r2SCAN+U gives triclinic CaNiP2O7 [P-1] a density ρ of 3.64 g cm⁻³ and an E_compound − E_competing phases of 5 meV per atom. r2SCAN+rVV10 gives tetragonal RuAgSn4 [I422] a density ρ of 9.17 g cm⁻³, an E_compound − E_competing phases of 121 meV per atom, a cohesive energy of 3.95 eV/atom and a density of states at the Fermi level of 0.32 per eV per atom. r2SCAN predicts that SmInS3 [Pnma] has a density ρ of 5.68 g cm⁻³ and an E_compound − E_competing phases of 74 meV per atom. When SmInS3 (orthorhombic, Pbam) is measured, the density is 5.08 g/cm³ (directly measured density). r2SCAN gives Ba3Ga3Si [Imm2] a density ρ of 4.82 g cm⁻³, an E_compound − E_competing phases of 28 meV per atom, a cohesive energy of 3.27 eV/atom and a density of states at the Fermi level of 0.47 per eV per atom. r2SCAN gives hexagonal CsCa(CO3)F [P-62m] a density ρ of 3.70 g cm⁻³, an E_compound − E_competing phases of -28 meV per atom and a cohesive energy of 5.44 eV/atom. r2SCAN gives cubic MgAg2In [Fm-3m] a density ρ of 7.88 g cm⁻³, an E_compound − E_competing phases of -9 meV per atom, a cohesive energy of 2.62 eV/atom and a density of states at the Fermi level of 0.20 per eV per atom. r2SCAN gives monoclinic CsNa2Be6(BO3)5 [C2] a density ρ of 2.70 g cm⁻³, an E_compound − E_competing phases of 7 meV per atom and a cohesive energy of 6.13 eV/atom. r2SCAN predicts that hexagonal HfTi2 [P6/mmm] has a density ρ of 7.94 g cm⁻³, an E_compound − E_competing phases of -19 meV per atom, a cohesive energy of 5.28 eV/atom and a density of states at the Fermi level of 0.57 per eV per atom.